First-principles data

Formula, Space group, System, Functional, Remark, Result
titanium aluminide, "P4/mmm, #123", "randomly distributed Al_Ti substitutional defects, 5.9 per 100 lattice sites, or 12% of the Ti sites, atoms at rest, averaged over directions", LDA + Kubo-Greenwood on PBEsol geometries, not checked against measurements, residual resistivity ρ0 72.4 micro-ohm cm; residual resistivity per unit defect concentration 12 μΩ cm per % of sites
indium phosphide, "F-43m, #216", "in shear on (111) along [1-10], other stresses relaxed", r²SCAN, -, initial shear modulus 26.8 GPa
Hf3Si2, "P4/mbm, #127", r2SCAN structure, r²SCAN + Boltzmann transport with a constant mean free path, this method missed its lab check, 1/(e·abs(mean RH)) at 295 K 4.48 ×10²² cm⁻³; Hall mobility μH at 295 K per nanometer of mean free path 0.945 cm²/(V s)
gaseous SnCl2(C2H4), -, name: dichloro(ethylene)tin, ωB97X-D3(BJ), -, zero-point energy 1.512 eV
FE Hf0.5Zr0.5O2(001) (Pca2_1) between Si-terminated WSi2(001) plates with no voltage across them, -, "8 cation planes thick, ordered alloy, tetragonal WSi2 strained to fit the film, abrupt single-domain model, polarization counted from cubic fluorite, planes counted from the interface that the polarization points away from", r²SCAN+rVV10, not checked against measurements, DOS at the Fermi level in cation layer 7 0.0065 per eV per cation; DOS at the Fermi level in cation layer 8 0.081 per eV per cation
"P21/c ZrO2 with 3.12% of the cations replaced by Mg, charge-balanced by O vacancies at 1.56% site concentration", -, "clamped to the polar phase's (001) plane at -1% biaxial strain, in its own lowest orientation, one quasi-random Zr31MgO63 cell", r²SCAN+rVV10, not checked against measurements, smallest of the three pseudocubic lattice parameters 5.008 angstrom; bpc (apc ≤ bpc ≤ cpc) 5.209 angstrom; largest pseudocubic lattice parameter 5.330 angstrom
homogeneous gas reaction in which TaF5 and Si2H6 swap ligands to yield TaHF4 and SiH3SiH2F, -, -, ωB97X-D3(BJ), -, "ΔrS(298 K, 1 bar) 26.7 J/(mol K); ΣZPE(products) − ΣZPE(reactants) 1.9 kJ mol⁻¹"
O3 adsorbed on bare Al(111), -, "coverage 0.91 per nm², intact", r²SCAN+rVV10, "a lower site may have been missed; at best metastable, as a reacted form is lower in r2SCAN+rVV10", "adsorbate-induced work-function shift, Δφ 0.46 eV"
the gas-phase dissociation LuOCl → LuCl + O, -, -, r²SCAN-D4//ωB97X-D3(BJ), not checked against measurements, BDE(0 K) 6.12 eV
wz-ZnO with a cation-site Mg concentration of 66.7%, -, "(0001) film at +2% biaxial strain, one quasi-random Mg32Zn16O48 cell", r²SCAN, not checked against measurements, electromechanical coupling factor kt² 38.1 %
"AlMe3 adsorbed on amorphous Si2N2O with 1.7 NH2, 3.4 OH and 3.4 NH per nm²", -, "coverage 0.85 per nm², intact", rev-vdW-DF2//r²SCAN+rVV10, "not checked against measurements; one small patch, and a learned potential made the glass; counts from the monomer, though the vapour can be largely dimers; the surface is metastable, as it has a lower form", binding energy to the surface (negative if bound) -1.23 eV
an O vacancy in amorphous In-Ga-Zn oxide (In:Ga:Zn = 5:1:3), -, 168-atom sample no. 3, HISS, a learned potential made the glass; not checked against measurements, EC − ε(+2/0) with each charge state at its lowest-energy site -0.30 eV
"Si:Hf0.5Zr0.5O2, tetragonal P42/nmc, 3.12% cation-site substitution with 1.56% O-site vacancies that are not charge-compensated", -, "stress-free, one quasi-random Zr16Hf15SiO63 cell", HSE06 on r²SCAN+rVV10 geometries, not checked against measurements, calculated electronic band gap (counting any defect levels) 2.21 eV
wurtzite GaN with B on 16.7% of the cation sites, -, "(0001) film at +2% biaxial strain, one quasi-random Ga40B8N48 cell", LDA, not checked against measurements, cell parameter a 3.110 angstrom; lattice constant c 4.936 angstrom
non-crystalline In–Ga–Zn oxide with [In]:[Ga]:[Zn] = 5:1:6, -, "Zn atom (bonded to 4 O; to 5 O without the defect; 3.99 Å from the defect) at interstitial H (charge -1; as H on metal; nearest metals Zn at 1.9 Å, In at 2.0 Å, In at 2.2 Å, Zn at 3.2 Å and Ga at 3.3 Å)", r²SCAN, "not checked against measurements; a learned potential made the glass; usually not the lowest form at this charge; without the cell's charged background, about 0.2 eV higher per unit of positive charge; with the core hole its sign may differ", "initial-state Zn 1s core-level shift (CLS) from the mean Zn binding energy in the defect-free film -0.02 eV; Zn 1s binding energy shift without final-state effects, relative to the same atom in the absence of the defect -0.14 eV"
clean alpha-Al2O3 (0001), -, "ordered monolayer of the thiol C6H5F9S (R-SH → RS* + H*, R = 1H,1H,2H,2H-perfluorohexyl, H* on a surface anion), 3.41 molecules per nm², 2 per cell", rev-vdW-DF2, not checked against measurements, "ΔE_rxn per molecule (vs uncoated surface + gas, negative if favourable) -1.95 eV; monolayer formation energy per unit area from the uncoated surface and the gas (negative if favourable) -6.6 eV/nm²"